Simulation summary

According to r2SCAN+rVV10, SrF<sub>2</sub>(111) grown on LaOF(101) has a work of interfacial separation of 1.24 J m-2, a minimum distance across the interface d<sub>min</sub> of 2.49 Å and an interface dipole potential step ΔV of -0.105 eV. At the r2SCAN+rVV10 level, Ar(110) grown on Al<sub>2</sub>Ge<sub>2</sub>O<sub>7</sub>(11-1) shows a work of interfacial separation of 0.102 J m-2, a minimum distance across the interface d<sub>min</sub> of 3.25 Å and an interface dipole potential step ΔV of -0.149 eV. According to r2SCAN with HSE06 band edges, an AgAu/a-Al<sub>2</sub>O<sub>3</sub> gate stack (remark: a learned potential made the glass; doubtful) has a hole injection barrier of 4.01 eV. According to DFT (r2SCAN), the amorphous SiO<sub>2</sub>/HfO<sub>2</sub> interface modified by an oxide layer of 50 at.% Ba and 50 at.% Ge on a cation basis (remark: a learned potential made the glass) has an increase in total thickness (Δd) of 2.87 Å and a per-cation energy referenced to the corresponding crystalline oxide of -0.887 eV.